Simulation summary

compound; symmetry; system; method; remark; result
rhombohedral Zr₃O; R-3c; -; rev-vdW-DF2; not checked against measurements; formation enthalpy -1.49 eV/atom
amorphous In-Ga-Zn oxide (In:Ga:Zn = 2:1:1); -; In atom (bonded to 5 O at 2.04 to 2.42 Å), defect-free, quenched sample 6; LAK on r²SCAN geometries; "such values missed their lab check, which had only other elements; a learned potential made the glass"; ¹¹⁵In quadrupolar coupling constant C_Q 241 MHz
hydroxylated monoclinic HfO₂(-111) surface (2.3 terminal OH/nm², 2.3 bridging OH/nm²); -; In atom (bonded to 3 C, and to O of the surface) of intact adsorbed InMe3, surface coverage 0.76 nm⁻²; r²SCAN ΔSCF on r²SCAN+rVV10 geometries; "its lab check passed, but had no case like this; its calibration, in a metal, may not carry over"; In 3d5/2 core-level binding energy (CLBE, from the surface's pre-adsorption vacuum level, aligned to one measured peak) 449.43 eV
V_O defect in the interface region of a-Al₂O₃ on a-InGa₃Zn₂O₈; -; distance to interface 2 = 6.5 Å, in a-InGa₃Zn₂O₈, nearest neighbors 1 × Ga, 2 × In, 1 × Zn; DFT-HSE06; "one site in one model; this method missed its lab check"; a_iso (67Zn, atom with the most spin, q = +1) 397.0 MHz
*C₂H₅ → *CH₃CH + *H on theta-CuAl₂(001) (Al-terminated); -; -; optB88-vdW//rev-vdW-DF2; the same calculation in rev-vdW-DF2 missed its lab check; energy barrier for the surface reaction from the adsorbed initial state 1.52 eV
TiO₂ in its anatase form; -; (001) epilayer, biaxial strain -2%, SG I41/amd, parent anatase axes, a ≤ b, single domain, T = 0 K, const. strain; r²SCAN+rVV10 with PBEsol's Born charges and ε∞; this method missed its lab check; "avg. static dielectric constant κ 35.8; zero-frequency dielectric constant for E ⊥ film plane 27.4; static relative permittivity along the a axis 40.0; static εr along b 40.0; static dielectric constant along c 27.4"
interstitial O in amorphous In2O3; -; at a site where it rests at charge 0 as a peroxide ion, with O bonded to In at 2.24 Å, In at 2.37 Å, In at 2.47 Å, and O bonded to In at 2.28 Å, In at 2.29 Å, In at 2.31 Å; DFT-r2SCAN; "a learned potential made the glass; not checked against measurements, and a related check on crystals missed; a single hole may be bound too weakly; one site in one model"; "acceptor level (0/-) below Ec 0.18 eV; double acceptor level (-/2-) below Ec 0.45 eV; acceptor level (0/-) above Ev 1.00 eV; double acceptor level (-/2-) above Ev 0.73 eV"
formation of NbI₄ and HI from NbI₅ and a free H atom via gas-phase abstraction; -; -; ωB97M-V on a saddle from the learned potential OrbMol-v2; "not checked against measurements; DFT didn't confirm this saddle"; saddle-point electronic energy relative to the reactant asymptote on the doublet potential energy surface 15.3 kJ mol⁻¹
*CHCCHCCHCHO → *CHCCHCCHCO + *H over Ru(0001); -; -; optB88-vdW//rev-vdW-DF2; not checked against measurements; energy of reaction with all species adsorbed separately -0.44 eV
a-SiO₂ (4.1 OH/nm²); -; "reaction O-H* + Ru(chd)(CO)3 → O-Ru(CO)3(chd·H)* (Ru(chd)(CO)3 = tricarbonyl(1,3-cyclohexadiene)ruthenium) at a full inhibitor layer of acetic acid (bound by AcOH + OH* → C2H3O2* + H2O; 3.4 per nm²), surface cell area 1.45 nm², p = 10 Pa"; transition-state theory on ωB97M-V//r²SCAN+rVV10; "not checked against measurements; one patch of a glass that a learned potential made; the slab has a lower form; with estimated vibrations"; log10(k/s⁻¹) from the adsorbed state at 250 °C -18.6
Si (silicon); -; B_Si–Bi_Si center, charge 0, C3v symmetry, local vibrational mode: the only one, 2-fold degenerate; HSE06 at r²SCAN's lattice; -; vibrational wavenumber in the harmonic approximation using a cell with 64 sites and a single k point 667 cm⁻¹
gaseous Se(OMe)2; -; name: dimethoxoselenium; CCSD(T)//ωB97X-D3(BJ); not checked against measurements; "VIE 8.70 eV; adiabatic ionisation energy 8.27 eV; adiabatic EA 0.71 eV; vertical detachment energy (VDE) of the anion 2.63 eV"
GaN (gallium nitride); -; point defect Si_N, spin-polarized, total moment 1 μB at charge state +4 and 0 μB at charge state +3, not the lowest-energy structure but a metastable one at charge state +4; DFT-HSE06; "it has rearranged away from the named sites; one charge is never the lowest (negative U); the same atoms are lower as another defect; an unsure charge correction; such energies were too low in their lab check"; "vertical emission energy for radiative electron capture at charge state +4 1.89 eV; vertical electron photoionization energy of the defect in charge state +3 3.21 eV; Franck-Condon photoionization energy for hole release from charge +4 1.32 eV"
amorphous In-Ga-Zn oxide (In:Ga:Zn = 1:3:6); -; "O atom (neighbours Ga at 1.93 Å (which has 4 O), Zn at 1.96 Å (3 O), Zn at 1.97 Å (4 O), In at 2.25 Å (6 O); 2.26 Å from the defect) at an O vacancy (charge 0; the missing O was bonded to 2 In, 1 Ga and 1 Zn; nearest metals Zn at 1.8 Å, In at 1.8 Å, Ga at 2.3 Å, In at 2.6 Å and Zn at 3.3 Å)"; LAK ΔSCF on r²SCAN geometries; "not checked against measurements; a learned potential made the glass; it may ionize in a larger cell"; O 1s BE shift vs. mean O BE of the defect-free film -0.18 eV
bare (110) face of tungsten; -; "reaction [C6H13S]* + HfCl4 → Cl* + [C6H13S]HfCl3 at a full inhibitor layer of hexanethiol (bound by HexSH → C6H13S* + ½ H2; 6.1 per nm²), less one molecule per cell,, 1.48 nm² supercell"; optB88-vdW//r²SCAN+rVV10; "not checked against measurements; the reference layer relaxed to a lower form"; E(separated products) − E(separated reactants) 2.44 eV
corundum (alumina); -; point defect Coᵢ, net magnetization 1 μB (q = 0), 0 μB (q = -1); DFT-r2SCAN; "one charge is never the lowest (negative U); a lower electronic state was found; such values missed their lab check"; free-to-bound emission linewidth at 0 K (hole capture in charge state -1) 0.57 eV
the gas-phase dissociation Fe(C2H4)(CO)4⁺ → Fe(CO)4⁺ + C2H4; -; -; ωB97M-V//ωB97X-D3(BJ); "not checked against measurements; far from the other functionals; the double hybrid and the other functionals disagree; a ground state's spin is unsure"; energy of dissociation at 0 K 0.94 eV
amorphous Ga-Zn oxide (Ga:Zn = 1:1); -; "Ga atom (neighbours O at 1.82, 1.84, 1.85 and 1.89 Å; nearest metal Ga at 3.10 Å; 4.08 Å from the defect) at interstitial H (charge 0; as H on metal; nearest metals Zn at 1.7 Å, Zn at 1.9 Å, Ga at 3.1 Å, Zn at 3.4 Å and Ga at 3.6 Å)"; DFT-r2SCAN; "a learned potential made the glass; the structure isn't a minimum in HSE06; this method's Ga and In couplings were 30 to 70% too small in two measured radicals; the isotropic part lacks core polarization; this form is never the stable one in HSE06"; "isotropic hyperfine coupling a_iso of gallium-69 -14.5 MHz; ⁶⁹Ga principal hyperfine coupling (smallest in magnitude) -12.9 MHz; ⁶⁹Ga hyperfine coupling Ayy (intermediate-magnitude principal value) -14.9 MHz; largest-magnitude principal value of the ⁶⁹Ga hyperfine tensor -15.7 MHz"
anatase TiO₂:B,Ta (1 B and 1 Ta at Ti sites, 8-formula-unit cell); -; relaxed to zero stress, lowest-energy configuration sampled, SG P1, axes as in ideal anatase, a ≤ b; DFT (LDA); not checked against measurements; "unit cell parameter a 3.754 Å; unit-cell edge length b 3.765 Å; cell parameter along the c axis 9.438 Å; V per formula unit 33.34 Å³; maximum lattice angle deviation from 90° 1.5 degrees"
adsorbed HCOOH on Ir(211); -; -; detailed balance with unit sticking on rev-vdW-DF2; this method missed its lab check on binding energies; "common logarithm of the desorption rate coefficient k_des in s⁻¹ at 200 °C 5.1; common logarithm of the desorption rate coefficient k_des in s⁻¹ at 300 °C 7.1; common logarithm of the desorption rate coefficient k_des in s⁻¹ at 400 °C 8.4"
aqueous half-reaction [MoCl5(H2O)] + e⁻ ⇌ [MoCl5(H2O)]⁻; -; -; ωB97M-V/SMD//B3LYP-D4 with 12 explicit outer waters; "the method's mean absolute error on like measurements is 0.19 V; a species often fell apart among outer waters"; standard reduction potential E° versus the standard hydrogen electrode 1.97 V
initially clean Al(100) after adsorption of 3.1 Cl atoms per nm²; -; reaction Cl(g) → Cl(surface), 1.27 nm² surface cell; RPBE//r²SCAN+rVV10; "r2SCAN+rVV10 missed its lab check; a rebuilt layer, which a real surface needn't reach"; ΔEr averaged over coverage from 0 to this value -3.25 eV
Na–V pair (neutral atoms, isolated); -; lowest electronic state found, relative to the separated-atom limit; scalar-relativistic Hartree-Fock; not checked against measurements; "E_int at R = 0.15 Å 8961.5 eV; E_int at R = 0.2 Å 5122.8 eV; E_int at R = 0.25 Å 3204.6 eV; E_int at R = 0.3 Å 2163.4 eV; E_int at R = 0.35 Å 1538.6 eV; E_int at R = 0.4 Å 1085.9 eV"
N atom adsorbed on the clean Co(0001) surface; -; coverage of 1.19 nm⁻²; r²SCAN+rVV10; -; "substrate deformation energy E_def,sub 0.24 eV; interaction energy (E_int) of the distorted fragments, adsorbate and surface -5.23 eV; non-local dispersion part of the adsorption energy -0.11 eV; zero-point energy change upon adsorption (ΔZPE) 0.09 eV; highest harmonic vibrational frequency of the adsorbate 612 cm⁻¹"
transition state of the gas-phase ligand exchange Pt(acac)2 + Al(CH3)3 → Pt(acac)(CH3) + Al(acac)(CH3)2; -; "singlet path; acac: acetylacetonate"; ωB97X-D3(BJ); -; "breaking Pt–O bond length 2.03 Å; Mayer bond order of the breaking Pt–O bond 0.51; breaking Al–C bond length 2.73 Å; Mayer bond order of the breaking Al–C bond 0.20; bond-forming Pt···C distance 2.04 Å; Mayer bond order of the incipient Pt···C bond 0.93"
bare Cu(111); -; "reaction RuO4 → RuO4* (between the inhibitors) at a full inhibitor layer of 1-hexyne (bound by BuCCH → C6H9* + ½ H2; 6.1 per nm²), 1.48 nm² cell"; r²SCAN+rVV10; "not checked against measurements; the adsorbed precursor is ionized, so this holds only at about one per cell; the inhibitors move aside, over an unknown barrier; the top may be a constrained point on the way into the layer"; ETS − EIS, with the adsorbed state as initial state (IS) 1.05 eV
attack of two HF molecules in water that cleaves the Si–O bond of Si(OH)F₂-OSiH₃ (a molecular model of SiO₂); -; 3 additional explicit water molecules, 1 M preassociated etchant, associative pathway; r²SCAN-D4/SMD//B3LYP-D4; this method missed its lab check; "free energy ΔG of the fourth reaction intermediate referenced to infinitely separated reactants (adduct, 25 °C) -0.6 kJ mol⁻¹; ΔG(INT5, adduct) at 25 °C relative to separated reactants -15.2 kJ mol⁻¹; Gibbs energy of the sixth transition state relative to the separated reactants (Si-O breaks and H transfer, 25 °C) 14.0 kJ/mol; ΔGPC relative to isolated reactants (T = 25 °C) -10.9 kJ mol⁻¹"
pre-reaction complex of the gas-phase oxidative addition PtCl₂(CO) + HI → PtHCl₂I(CO); -; S = 0; ωB97X-D3(BJ); -; "ΔS with respect to the free reactants at 298 K and 1 bar -139.1 J/(mol K); sum of Hirshfeld atomic charges Σq over the fragment from reactant 1 -0.29 e"
polar orthorhombic (Pca21) HfO2 with Y on 3.12% of the cation sites, Gd on 3.12% of the cation sites and compensating vacancies on 1.56% of the O sites; -; stress-free, one quasi-random Hf30YGdO63 cell; r²SCAN+rVV10; -; "effective coordination number of yttrium 6.7; average bond length lav of Y 2.263 Å; effective coordination number of hafnium 6.7; average bond length lav of Hf 2.129 Å; effective coordination number of gadolinium 6.1; average bond length lav of Gd 2.289 Å"
CH₃CH₂CH₂CH₃_ad → CH₃CH₂CH₂CH₂_ad + H_ad on TiSi₂(021) (C49 phase, Si termination, axes b > c > a); -; -; RPBE//rev-vdW-DF2; not checked against measurements; energy of reaction with all species adsorbed separately -0.01 eV
reaction HfFCl(g) + e⁻ → HfCl⁻(g) + F(g); -; -; ωB97M-V//ωB97X-D3(BJ); not checked against measurements; thermochemical threshold at 0 K 6.48 eV
non-symmetric 103° grain boundary on (2 -1 2)_1/(1 3 -4)_2 in RhSi of the MnP type; -; -; RPBE; not checked against measurements; excess energy of the grain boundary per unit area 1.05 J m⁻²